According to r2SCAN+U, the orthorhombic CoO5Sn2 (001) surface in Cmcm, no. 63 (CoO-terminated, with O beneath and, on the other side, O-terminated, with SnO beneath) has an average surface formation energy of 1.17 J/m², a depth of empty surface states below the conduction band minimum of 0.40 eV and a mean direction-averaged surface stress (tensile positive) of 0.6 N/m.
At the r2SCAN level, the (001) surface of LaMnCoSi2 in I-4m2 (ending in La over Si and, on the other side, ending in Si over MnCo) shows an average surface formation energy of 1.53 J/m² and a mean direction-averaged surface stress (tensile positive) of 0.8 N/m.